Relaxed structures from a DFT study of these cases:
- a Ga dangling bond (backed by three N) with Mg in place of the Ga near the interface of SiO2 on the polar faces of GaN
- a Ga dangling bond (backed by three N) near the interface of SiO2 on the polar faces of GaN

They can include metastable forms and reference structures, such as a clean host or a free molecule. Learned potentials proposed many of the starting structures, and made any amorphous part.

A periodic cell (Ga78H5MgN75O73Si33), relaxed in r2SCAN:
265
Lattice="11.4786 0 0 -0.4415 11.4701 0 0.483 -0.349 25.1699" pbc="T T T"
N 2.305 8.906 0.436
N 8.465 7.265 0.515
N 4.605 11.173 0.606
N 9.388 4.244 0.707
N 6.254 4.942 0.744
N 3.226 5.793 0.728
N 0.121 6.539 0.729
N 5.417 8.072 0.695
N 1.901 0.522 0.849
N 10.722 9.626 0.83
N 7.735 10.41 0.838
N 10.326 1.247 0.91
N 7.207 1.987 0.893
N 1.019 3.533 0.857
N 4.12 2.787 0.966
Ga 4.079 9.409 1.22
Ga 8.02 5.493 1.272
Ga 1.884 7.123 1.271
Ga 10.262 7.799 1.262
Ga 7.206 8.608 1.333
Ga 1.041 10.151 1.327
Ga 6.772 0.174 1.381
Ga 3.733 0.947 1.351
Ga 8.987 2.493 1.439
Ga 11.129 4.8 1.375
Ga 5.004 6.261 1.378
Ga 0.576 1.768 1.502
Ga 5.891 3.249 1.526
Ga 2.772 4.059 1.451
Ga 9.465 10.949 1.497
N 4.104 9.385 3.223
N 6.77 0.191 3.342
N 3.696 0.962 3.331
N 11.162 4.794 3.333
N 8.073 5.565 3.265
N 4.999 6.323 3.319
N 1.911 7.116 3.252
N 10.265 7.846 3.253
N 7.204 8.603 3.284
N 1.037 10.139 3.289
N 0.601 1.752 3.423
N 8.968 2.509 3.389
N 5.887 3.262 3.439
N 2.782 4.051 3.383
N 9.434 10.915 3.42
Ga 0.137 6.596 3.914
Ga 8.523 7.33 3.946
Ga 5.427 8.116 3.928
Ga 2.364 8.88 3.939
Ga 1.93 0.451 3.962
Ga 10.305 1.243 4.022
Ga 7.21 1.971 4.011
Ga 4.104 2.752 4.005
Ga 1.015 3.548 4.013
Ga 9.391 4.31 3.973
Ga 6.33 5.069 3.99
Ga 3.229 5.848 3.961
Ga 10.756 9.61 3.956
Ga 7.65 10.384 3.97
Ga 4.561 11.148 3.957
N 1.92 0.462 5.915
N 7.206 1.992 5.947
N 1.022 3.545 5.949
N 9.398 4.318 5.927
N 6.325 5.08 5.939
N 3.247 5.853 5.909
N 0.154 6.605 5.887
N 8.531 7.35 5.913
N 5.447 8.118 5.9
N 2.374 8.891 5.901
N 10.767 9.633 5.913
N 7.656 10.396 5.922
N 4.57 11.163 5.92
N 10.312 1.244 5.967
N 4.109 2.775 5.953
Ga 3.681 0.973 6.543
Ga 11.171 4.827 6.547
Ga 9.43 10.906 6.537
Ga 6.782 0.205 6.565
Ga 0.617 1.747 6.567
Ga 8.969 2.525 6.553
Ga 5.893 3.291 6.564
Ga 2.788 4.083 6.558
Ga 8.078 5.578 6.6
Ga 5.002 6.346 6.598
Ga 1.922 7.112 6.556
Ga 10.299 7.861 6.554
Ga 7.206 8.622 6.567
Ga 4.136 9.382 6.574
Ga 1.051 10.156 6.559
N 6.801 0.22 8.516
N 3.684 0.991 8.492
N 0.639 1.749 8.535
N 8.964 2.526 8.486
N 5.898 3.303 8.512
N 2.78 4.114 8.492
N 11.174 4.829 8.491
N 1.939 7.123 8.5
N 10.293 7.881 8.517
N 7.215 8.635 8.533
N 4.158 9.39 8.539
N 1.065 10.175 8.526
N 9.444 10.918 8.484
N 8.072 5.574 8.565
N 5.012 6.343 8.57
Ga 10.299 1.255 9.056
Ga 4.097 2.818 9.056
Ga 1.035 3.577 9.123
Ga 0.182 6.61 9.123
Ga 10.778 9.672 9.132
Ga 4.583 11.21 9.105
Ga 1.963 0.467 9.188
Ga 7.207 2.016 9.155
Ga 9.422 4.289 9.155
Ga 8.518 7.357 9.171
Ga 5.478 8.104 9.221
Ga 2.375 8.883 9.184
Ga 7.693 10.418 9.171
Ga 6.306 5.059 9.258
Ga 3.237 5.864 9.271
N 4.055 2.847 10.934
N 10.316 1.268 10.969
N 0.152 6.63 11.038
N 7.187 2.014 11.113
N 0.996 3.569 11.09
N 9.424 4.244 11.081
N 2.428 8.968 11.109
N 10.82 9.658 11.115
N 7.756 10.438 11.112
N 4.586 11.256 11.056
N 3.247 5.854 11.2
N 8.509 7.357 11.166
N 5.497 8.123 11.244
N 1.982 0.501 11.305
N 6.3 5.03 11.278
Ga 10.309 7.861 11.438
Ga 0.574 1.768 11.469
Ga 4.179 9.464 11.489
Ga 6.822 0.221 11.731
Ga 3.812 1.132 11.72
Ga 8.974 2.477 11.749
Ga 5.779 3.19 11.717
Ga 11.165 4.877 11.677
Ga 9.532 10.976 11.713
Ga 2.779 4.08 11.788
Ga 8.115 5.513 11.778
Ga 7.267 8.692 11.888
Ga 1.095 10.129 11.876
Ga 4.955 6.316 11.964
Mg 1.894 7.188 12.002
O 4.899 2.002 13.166
H 2.702 3.825 13.291
O 10.686 -0.063 13.356
O 11.207 5.409 13.428
O 6.034 11.097 13.387
O 8.893 1.879 13.464
O 8.504 5.298 13.509
O 1.263 9.388 13.561
O 7.426 8.886 13.692
O 4.839 6.229 13.806
Si 9.676 0.758 14.341
Si 9.879 5.346 14.339
Si 6.924 10.243 14.432
O 2.99 7.812 14.655
Si 4.927 2.304 14.784
Si 2.225 9.247 14.849
O 6.08 3.463 14.887
O 3.357 10.424 14.87
O 8.185 11.139 14.947
Si 3.889 6.499 15.081
O 3.464 2.783 15.283
O 9.942 4.037 15.269
O 2.762 5.322 15.264
O 9.796 6.657 15.316
O 10.529 1.473 15.523
O 5.294 0.997 15.65
O 5.875 10.007 15.665
O 0.908 3.326 15.756
Si 2.43 3.866 15.907
Si 4.54 10.895 15.909
O 7.425 5.679 15.968
Si 10.829 2.971 16.07
Si 6.795 4.175 16.167
O 1.446 9.281 16.247
Si 8.594 6.767 16.388
O 4.686 6.699 16.516
O 8.2 8.343 16.578
O 7.839 3.121 16.794
O 10.449 9.768 16.848
O 5.589 4.366 17.239
Si 8.96 9.497 17.445
O 4.018 10.68 17.424
O 2.651 3.989 17.478
Si 0.44 9.456 17.483
O 10.312 3.048 17.627
O 8.03 10.807 17.666
Si 5.232 5.839 17.824
O 9.109 6.307 17.856
Si 8.751 3.02 18.138
O 0.458 8.077 18.345
O 0.918 10.692 18.443
O 6.579 6.321 18.641
O 8.422 1.649 18.911
Si 2.713 4.751 18.881
O 4.039 5.695 18.903
Si 4.3 11.172 18.948
Si 7.897 0.126 18.978
Si 8.109 5.849 19.049
O 9.284 9.017 18.966
O 6.306 0.052 19.051
O 8.311 4.235 19.136
O 1.415 5.686 19.113
O 3.941 1.089 19.214
Si 0.954 7.161 19.589
O 2.796 3.545 19.93
Si 1.119 -0.273 19.982
O 3.871 9.971 19.968
O 1.626 1.236 20.284
Si 3.077 1.995 20.255
O 2.252 7.86 20.254
Si 9.362 9.969 20.286
O 8.025 10.869 20.32
O 10.582 11.032 20.291
O 8.569 6.525 20.442
O 11.213 6.961 20.656
Si 2.763 9.248 20.915
O 1.483 10.236 20.997
Si 9.752 7.26 21.277
O 9.522 8.859 21.432
O 3.944 2.139 21.611
O 5.341 0.039 22.331
O 3.205 8.898 22.443
Si 4.837 1.491 22.775
O 9.637 6.725 22.825
O 5.73 8.997 23.41
O 6.059 2.27 23.515
O 4.907 4.487 23.524
O 11.074 4.62 23.548
O 1.079 7.709 23.542
O 9.787 2.265 23.629
O 8.362 4.432 23.637
O 2.326 5.105 23.568
O 1.135 1.241 23.733
O 6.98 6.604 23.667
O 7.802 -0.207 23.798
O 4.292 6.942 23.808
Si 2.275 8.741 23.781
O 8.348 8.68 23.807
Ga 5.616 10.738 23.782
O 9.931 10.696 23.814
O 3.714 1.098 23.948
Ga 0.754 5.946 23.936
Si 8.533 7.094 23.944
O 1.682 10.261 23.854
Ga 6.603 4.029 23.957
Ga 10.873 0.936 24.106
Si 9.797 3.806 24.052
Si 3.778 5.423 24.102
Si 5.742 7.6 24.096
Si 8.465 10.212 24.234
Si 2.331 0.336 24.259
H 7.669 1.606 25.036
H 1.513 3.138 25.003
H 11.149 9.391 24.983
H 4.665 2.463 25.119

A periodic cell (Ga78H5MgN75O73Si33, charge +1, net moment 1 μB), relaxed in r2SCAN:
265
Lattice="11.4786 0 0 -0.4415 11.4701 0 0.483 -0.349 25.1699" pbc="T T T"
N 2.318 8.912 0.439
N 8.477 7.274 0.52
N 4.62 11.181 0.615
N 9.4 4.252 0.715
N 6.267 4.952 0.749
N 3.24 5.8 0.735
N 0.133 6.545 0.734
N 5.429 8.079 0.7
N 10.735 9.632 0.838
N 7.749 10.417 0.846
N 1.915 0.527 0.855
N 10.34 1.254 0.918
N 7.221 1.995 0.9
N 1.032 3.54 0.865
N 4.131 2.793 0.967
Ga 4.09 9.415 1.223
Ga 8.034 5.503 1.277
Ga 1.896 7.13 1.273
Ga 10.274 7.805 1.264
Ga 7.219 8.616 1.336
Ga 1.054 10.156 1.33
Ga 6.788 0.182 1.387
Ga 3.746 0.953 1.355
Ga 9.003 2.501 1.443
Ga 11.142 4.808 1.38
Ga 5.017 6.271 1.383
Ga 0.59 1.774 1.507
Ga 5.904 3.258 1.528
Ga 2.784 4.066 1.456
Ga 9.48 10.956 1.502
N 4.119 9.394 3.229
N 6.784 0.201 3.35
N 3.71 0.972 3.338
N 11.176 4.803 3.342
N 8.088 5.574 3.273
N 5.013 6.333 3.326
N 1.925 7.125 3.258
N 10.28 7.854 3.26
N 7.218 8.612 3.291
N 1.052 10.147 3.296
N 0.615 1.762 3.431
N 8.983 2.519 3.397
N 5.9 3.271 3.444
N 2.796 4.06 3.391
N 9.449 10.924 3.429
Ga 0.152 6.605 3.917
Ga 5.442 8.126 3.931
Ga 2.379 8.889 3.942
Ga 1.944 0.459 3.966
Ga 10.32 1.252 4.026
Ga 7.225 1.981 4.014
Ga 4.118 2.762 4.008
Ga 1.029 3.556 4.018
Ga 9.406 4.319 3.978
Ga 6.344 5.078 3.993
Ga 3.243 5.858 3.964
Ga 8.539 7.339 3.951
Ga 10.772 9.618 3.96
Ga 7.665 10.393 3.973
Ga 4.576 11.158 3.96
N 1.934 0.473 5.923
N 9.414 4.33 5.937
N 6.338 5.092 5.947
N 3.261 5.866 5.916
N 0.17 6.616 5.896
N 8.547 7.361 5.923
N 5.462 8.13 5.907
N 2.389 8.902 5.908
N 10.783 9.643 5.923
N 7.67 10.407 5.929
N 4.584 11.176 5.927
N 10.325 1.256 5.974
N 7.22 2.005 5.953
N 4.122 2.788 5.961
N 1.035 3.557 5.96
Ga 3.694 0.987 6.545
Ga 9.444 10.918 6.541
Ga 6.797 0.218 6.567
Ga 0.63 1.758 6.572
Ga 8.983 2.537 6.558
Ga 5.907 3.303 6.567
Ga 2.801 4.096 6.562
Ga 11.186 4.841 6.556
Ga 8.092 5.591 6.603
Ga 5.015 6.359 6.601
Ga 1.936 7.125 6.56
Ga 10.316 7.871 6.56
Ga 7.221 8.634 6.572
Ga 4.151 9.395 6.576
Ga 1.066 10.166 6.564
N 6.818 0.234 8.519
N 3.696 1.009 8.497
N 0.653 1.762 8.544
N 8.978 2.538 8.494
N 5.912 3.316 8.518
N 2.793 4.132 8.502
N 11.191 4.847 8.506
N 1.956 7.139 8.509
N 10.314 7.89 8.53
N 7.233 8.647 8.541
N 4.177 9.404 8.543
N 1.084 10.185 8.537
N 9.461 10.93 8.491
N 8.086 5.586 8.572
N 5.025 6.358 8.579
Ga 10.313 1.267 9.064
Ga 4.112 2.832 9.06
Ga 1.048 3.587 9.13
Ga 0.207 6.624 9.146
Ga 10.794 9.684 9.136
Ga 4.599 11.226 9.104
Ga 1.978 0.479 9.191
Ga 7.221 2.028 9.161
Ga 9.436 4.301 9.161
Ga 8.537 7.369 9.177
Ga 5.496 8.12 9.227
Ga 2.4 8.896 9.198
Ga 7.709 10.431 9.176
Ga 6.321 5.071 9.259
Ga 3.251 5.882 9.279
N 4.058 2.879 10.94
N 10.326 1.283 10.979
N 4.598 11.287 11.048
N 7.194 2.033 11.122
N 1.003 3.582 11.101
N 9.439 4.258 11.089
N 0.194 6.654 11.067
N 2.462 8.98 11.122
N 10.833 9.674 11.116
N 7.77 10.454 11.119
N 3.254 5.885 11.215
N 8.532 7.369 11.171
N 1.993 0.512 11.316
N 6.306 5.047 11.281
N 5.516 8.142 11.252
Ga 0.582 1.779 11.481
Ga 10.331 7.878 11.454
Ga 4.209 9.499 11.51
Ga 6.831 0.239 11.744
Ga 3.819 1.152 11.724
Ga 5.785 3.207 11.733
Ga 11.179 4.901 11.694
Ga 9.541 10.99 11.723
Ga 8.982 2.492 11.763
Ga 2.776 4.102 11.803
Ga 8.125 5.535 11.787
Ga 7.286 8.708 11.895
Ga 1.104 10.137 11.875
Ga 4.975 6.35 11.982
Mg 1.897 7.259 12.158
O 4.904 2.001 13.16
H 2.707 3.861 13.305
O 10.685 -0.065 13.37
O 11.216 5.427 13.443
O 6.005 11.03 13.363
O 8.877 1.863 13.463
O 8.515 5.286 13.508
O 1.25 9.296 13.526
O 7.439 8.862 13.699
O 4.854 6.204 13.812
Si 9.661 0.75 14.351
Si 9.884 5.345 14.354
Si 6.911 10.213 14.434
O 2.959 7.751 14.587
Si 4.92 2.286 14.786
Si 2.207 9.193 14.834
O 3.341 10.367 14.848
O 6.072 3.443 14.891
O 8.157 11.134 14.934
Si 3.886 6.466 15.078
O 3.453 2.755 15.28
O 9.947 4.025 15.263
O 2.766 5.288 15.26
O 9.79 6.652 15.327
O 10.506 1.462 15.537
O 5.275 0.958 15.62
O 5.855 9.974 15.658
O 0.902 3.3 15.76
Si 2.423 3.838 15.916
Si 4.516 10.859 15.897
O 7.414 5.672 15.956
Si 10.819 2.958 16.082
Si 6.785 4.169 16.168
O 1.433 9.225 16.228
Si 8.579 6.76 16.392
O 4.667 6.701 16.511
O 8.184 8.335 16.574
O 7.831 3.121 16.796
O 10.445 9.74 16.836
O 5.571 4.368 17.229
Si 8.956 9.484 17.44
O 3.989 10.659 17.409
O 2.643 3.973 17.483
Si 0.433 9.424 17.474
O 10.3 3.047 17.634
O 8.039 10.803 17.654
Si 5.22 5.838 17.823
O 9.093 6.297 17.858
Si 8.738 3.016 18.145
O 0.453 8.05 18.341
O 0.919 10.662 18.425
O 6.568 6.317 18.637
O 8.404 1.641 18.908
Si 2.707 4.74 18.885
O 4.026 5.693 18.898
Si 4.291 11.156 18.931
O 6.299 0.024 19.016
Si 7.891 0.115 18.964
O 9.276 9.002 18.96
O 8.294 4.228 19.142
O 1.406 5.668 19.123
Si 8.096 5.843 19.055
O 3.944 1.081 19.2
Si 0.947 7.145 19.593
O 2.804 3.534 19.932
O 3.864 9.966 19.964
Si 0.67 11.181 19.959
O 1.618 1.223 20.25
Si 3.068 1.978 20.237
O 2.244 7.849 20.258
Si 9.352 9.959 20.276
O 8.015 10.859 20.308
O 10.574 11.02 20.267
O 8.558 6.52 20.447
O 11.205 6.954 20.658
Si 2.753 9.242 20.909
O 1.474 10.23 20.988
Si 9.745 7.257 21.276
O 9.513 8.856 21.428
O 3.919 2.105 21.607
O 5.398 0.057 22.327
O 3.205 8.91 22.44
Si 4.834 1.491 22.765
O 9.64 6.729 22.828
O 5.727 9.005 23.416
O 6.047 2.293 23.5
O 4.92 4.49 23.528
O 1.089 7.708 23.545
O 9.795 2.266 23.643
O 8.378 4.437 23.639
O 11.087 4.622 23.552
O 2.337 5.1 23.579
O 1.153 1.252 23.744
O 6.988 6.607 23.674
O 7.815 -0.196 23.811
O 4.304 6.942 23.808
Si 2.28 8.745 23.78
O 8.348 8.688 23.814
Ga 5.632 10.742 23.799
O 9.946 10.7 23.823
O 3.738 1.065 23.946
Ga 0.765 5.947 23.937
Si 8.542 7.102 23.948
O 1.675 10.26 23.863
Ga 6.622 4.059 23.96
Ga 10.888 0.941 24.11
Si 9.811 3.809 24.057
Si 3.787 5.426 24.109
Si 5.751 7.606 24.1
Si 8.479 10.22 24.241
Si 2.339 0.333 24.265
H 7.692 1.612 25.043
H 1.525 3.146 25.011
H 11.163 9.4 24.991
H 4.675 2.472 25.12

A periodic cell (Ga78H5MgN75O73Si33, charge +2), relaxed in r2SCAN:
265
Lattice="11.4786 0 0 -0.4415 11.4701 0 0.483 -0.349 25.1699" pbc="T T T"
N 2.299 8.887 0.441
N 8.456 7.248 0.512
N 4.596 11.152 0.616
N 9.377 4.228 0.714
N 3.218 5.774 0.734
N 0.113 6.522 0.727
N 5.405 8.05 0.7
N 6.244 4.927 0.752
N 10.711 9.605 0.837
N 7.724 10.389 0.845
N 1.891 0.501 0.855
N 10.315 1.229 0.917
N 7.195 1.969 0.901
N 1.008 3.514 0.863
N 4.105 2.766 0.965
Ga 4.067 9.387 1.222
Ga 8.012 5.48 1.27
Ga 1.874 7.105 1.27
Ga 10.25 7.778 1.256
Ga 7.196 8.587 1.327
Ga 1.03 10.13 1.324
Ga 6.764 0.154 1.382
Ga 3.72 0.925 1.351
Ga 8.978 2.476 1.437
Ga 11.119 4.785 1.37
Ga 4.992 6.246 1.384
Ga 0.565 1.748 1.501
Ga 5.876 3.231 1.524
Ga 2.759 4.04 1.452
Ga 9.455 10.93 1.495
N 4.09 9.364 3.232
N 6.753 0.17 3.348
N 3.682 0.942 3.338
N 11.149 4.776 3.336
N 8.059 5.547 3.271
N 4.983 6.304 3.329
N 1.898 7.095 3.262
N 10.253 7.824 3.258
N 7.189 8.582 3.289
N 1.024 10.117 3.294
N 0.587 1.732 3.429
N 8.953 2.491 3.395
N 5.868 3.242 3.443
N 2.768 4.03 3.389
N 9.42 10.893 3.426
Ga 0.125 6.574 3.919
Ga 8.511 7.311 3.948
Ga 5.413 8.097 3.933
Ga 2.35 8.858 3.945
Ga 1.916 0.426 3.965
Ga 10.291 1.222 4.019
Ga 7.193 1.949 4.008
Ga 4.086 2.73 4.011
Ga 1.001 3.526 4.013
Ga 9.38 4.292 3.972
Ga 6.315 5.048 3.989
Ga 3.214 5.825 3.969
Ga 10.746 9.587 3.957
Ga 7.636 10.362 3.968
Ga 4.546 11.127 3.962
N 1.9 0.438 5.921
N 7.177 1.974 5.947
N 9.383 4.307 5.931
N 6.303 5.063 5.944
N 3.224 5.829 5.925
N 0.136 6.584 5.901
N 8.514 7.336 5.922
N 5.424 8.1 5.912
N 2.352 8.871 5.915
N 10.752 9.612 5.921
N 7.632 10.379 5.925
N 4.546 11.144 5.931
N 10.289 1.225 5.968
N 4.081 2.756 5.966
N 1 3.526 5.953
Ga 8.941 2.513 6.54
Ga 9.408 10.886 6.532
Ga 6.756 0.188 6.569
Ga 3.654 0.953 6.559
Ga 0.597 1.728 6.565
Ga 5.865 3.274 6.564
Ga 2.756 4.061 6.579
Ga 11.156 4.806 6.564
Ga 8.056 5.565 6.597
Ga 4.978 6.328 6.604
Ga 1.901 7.094 6.566
Ga 10.282 7.843 6.563
Ga 7.184 8.607 6.571
Ga 4.111 9.366 6.588
Ga 1.03 10.139 6.578
N 6.773 0.202 8.525
N 3.652 0.969 8.511
N 0.614 1.722 8.521
N 8.929 2.521 8.468
N 5.863 3.288 8.514
N 2.733 4.086 8.524
N 11.164 4.801 8.518
N 1.92 7.102 8.515
N 10.28 7.86 8.535
N 7.192 8.62 8.539
N 9.424 10.892 8.479
N 8.046 5.562 8.563
N 4.983 6.323 8.58
N 4.128 9.372 8.56
N 1.045 10.155 8.554
Ga 10.275 1.245 9.021
Ga 7.181 2.003 9.15
Ga 4.071 2.791 9.067
Ga 9.397 4.275 9.149
Ga 0.172 6.583 9.149
Ga 10.758 9.656 9.148
Ga 4.556 11.191 9.127
Ga 1.924 0.46 9.232
Ga 0.995 3.509 9.189
Ga 8.499 7.342 9.174
Ga 5.456 8.087 9.227
Ga 2.35 8.857 9.219
Ga 7.675 10.405 9.172
Ga 6.284 5.038 9.258
Ga 3.212 5.835 9.284
N 10.235 1.274 10.899
N 4.01 2.845 10.946
N 7.144 2.018 11.104
N 9.399 4.251 11.072
N 0.156 6.618 11.063
N 7.74 10.432 11.121
N 4.556 11.239 11.089
N 0.924 3.471 11.171
N 3.215 5.826 11.218
N 8.493 7.351 11.161
N 5.477 8.112 11.244
N 2.4 8.914 11.153
N 10.792 9.654 11.154
N 1.943 0.487 11.308
N 6.275 5.016 11.276
Ga 10.295 7.845 11.456
Ga 4.147 9.442 11.513
Ga 6.798 0.227 11.732
Ga 3.766 1.121 11.742
Ga 0.439 1.645 11.7
Ga 8.93 2.487 11.715
Ga 5.738 3.184 11.744
Ga 11.143 4.86 11.703
Ga 9.515 11.009 11.678
Ga 2.713 4.042 11.807
Ga 8.088 5.522 11.784
Ga 7.248 8.685 11.888
Ga 1.084 10.127 11.901
Ga 4.941 6.317 11.966
Mg 1.877 7.16 12.176
O 10.945 0.325 13.186
O 4.878 2.013 13.166
H 2.658 3.864 13.325
O 11.23 5.448 13.433
O 6.141 11.212 13.43
O 8.937 1.975 13.457
O 8.535 5.318 13.493
O 1.252 9.532 13.621
O 7.388 8.883 13.682
O 4.859 6.217 13.792
Si 9.804 0.887 14.28
Si 9.898 5.392 14.348
Si 7.039 10.295 14.409
O 2.928 7.778 14.457
O 8.456 11.075 14.712
Si 4.929 2.334 14.79
Si 2.28 9.259 14.834
O 6.09 3.491 14.855
O 3.511 10.331 14.851
Si 3.874 6.523 15.033
O 2.755 5.351 15.232
O 3.467 2.827 15.276
O 9.956 4.093 15.281
O 9.809 6.72 15.287
O 10.557 1.54 15.542
O 5.278 1.026 15.652
O 6.054 10.142 15.702
O 0.917 3.378 15.769
Si 2.439 3.908 15.915
O 7.433 5.752 15.913
Si 4.635 10.906 15.915
Si 10.842 3.041 16.103
Si 6.796 4.249 16.126
O 1.574 9.232 16.265
Si 8.605 6.831 16.364
O 4.649 6.805 16.46
O 8.255 8.416 16.554
O 7.832 3.204 16.778
O 10.557 9.752 16.811
O 5.565 4.473 17.161
Si 9.062 9.543 17.421
O 4.08 10.66 17.41
O 2.662 4.059 17.476
Si 0.53 9.422 17.479
O 10.302 3.119 17.643
O 8.182 10.894 17.616
Si 5.228 5.942 17.768
O 9.112 6.348 17.825
Si 8.731 3.093 18.133
O 0.512 8.038 18.328
O 1.003 10.654 18.442
O 6.583 6.414 18.573
Si 7.976 0.164 18.932
O 8.405 1.714 18.887
Si 2.768 4.797 18.89
O 4.051 5.796 18.861
O 9.364 9.06 18.944
Si 4.38 11.144 18.937
O 6.391 -0.003 18.99
Si 8.098 5.918 19.02
O 8.276 4.303 19.126
O 4.041 1.07 19.226
O 1.455 5.681 19.205
Si 0.974 7.168 19.617
O 2.962 3.57 19.899
Si 1.194 -0.238 19.952
O 3.956 9.947 19.968
O 1.665 1.3 20.162
Si 3.14 2.004 20.208
O 2.238 7.915 20.295
Si 9.429 10.004 20.271
O 8.111 10.929 20.281
O 10.67 11.041 20.294
O 8.551 6.595 20.413
O 11.207 6.982 20.653
Si 2.814 9.289 20.925
O 1.605 10.361 21.013
Si 9.746 7.294 21.262
O 9.535 8.895 21.428
O 3.912 2.103 21.626
O 5.408 0.05 22.323
O 3.227 8.935 22.469
Si 4.818 1.472 22.773
O 9.623 6.728 22.805
O 5.718 8.979 23.42
O 6.021 2.275 23.526
O 4.907 4.468 23.526
O 1.099 7.674 23.524
O 9.768 2.245 23.646
O 8.363 4.428 23.64
O 11.066 4.604 23.552
O 2.318 5.059 23.581
O 1.133 1.232 23.746
O 6.968 6.579 23.671
O 7.792 -0.215 23.82
O 4.283 6.914 23.802
Si 2.27 8.727 23.778
O 8.325 8.664 23.81
Ga 5.611 10.714 23.799
O 9.925 10.678 23.829
O 3.724 1.011 23.943
Ga 0.752 5.923 23.924
Si 8.525 7.078 23.931
O 1.626 10.225 23.878
Ga 6.61 4.05 23.96
Ga 10.867 0.92 24.102
Si 9.792 3.789 24.053
Si 3.766 5.399 24.107
Si 5.732 7.578 24.096
Si 8.457 10.195 24.237
Si 2.312 0.3 24.26
H 7.665 1.585 25.044
H 1.502 3.119 25.008
H 11.141 9.376 24.989
H 4.655 2.444 25.119
